Calculated properties

## vitreous CaMgSi₂O₆, reaction Ca-O + H2O → Ca-OH + H-O of one molecule with one Ca-O bond, at one 2.45 Å bond picked for a low transition state and for a low product, with the attacked Ca bonded to 5 O, and the leaving O to 1 Si, 1 Mg and 1 Ca at angles of 98° and 137° to the bond, with the molecule beside it, before it reacts
r²SCAN+rVV10 results
remark: a learned potential made the glass; other bonds change too
distance between the attacked Ca and the leaving O: 2.81 angstrom
Ca···O separation of the attacked centre and the guest molecule's O: 2.30 angstrom
d(O_molecule–H_transferred): 1.00 angstrom
d(O_leaving–H_transferred): 1.63 angstrom